Simulation summary

Crystal  System  Method  Remark  O 1s XPS peak position on a binding-energy scale zeroed at the adsorbate-free surface's vacuum level and calibrated with one measured line [eV]  O 1s relative binding energy (substrate line set to zero) [eV]
clean α-Al2O3(0001) surface  surface O atom (bonded to 3 Al, and to Si of the adsorbate; 0.2 Å below the adsorbate-free surface's top heavy atom) beside reacted SiH2Cl2 (split into SiH2 (on O) and 2 × Cl (on Al)), coverage 0.73 per nm²  HSE06 ΔSCF on r2SCAN+rVV10 geometries  its lab check passed, but had no case like this; other products may be lower  536.12  0.89
HfO2(-111) (monoclinic, hydroxylated, 2.3 terminal OH nm⁻² + 2.3 bridging OH nm⁻²)  surface O atom (bonded to 3 Hf, and to Mo of the adsorbate; 1.0 Å below the adsorbate-free surface's top heavy atom) beside the adsorbed product of the step O-H* + MoCl5 → O-MoCl4* + HCl, coverage 0.76 per nm²  PBEsol ΔSCF on r2SCAN+rVV10 geometries  its lab check passed, but had no case like this; the product may have lower forms  535.71  0.36
α-cristobalite SiO2(101) slab with single (Q3) silanols at a coverage of 4.9 nm⁻²  O atom (in Cl3H2HfO3Si; bonded to H and Hf; accepting an H bond from O; one of 2 alike) of the adsorbed product of the step Hf-O-H* + SiCl4 → Hf-O-SiCl3* + HCl (earlier: HfCl4 binds at O-H and loses Cl as HCl, then H2O replaces the grafted group's Cl with OH, releasing HCl (three times)), coverage 0.61 per nm²  PBEsol ΔSCF on r2SCAN+rVV10 geometries  its lab check passed, but had no case like this; the product may have lower forms  537.91  -0.03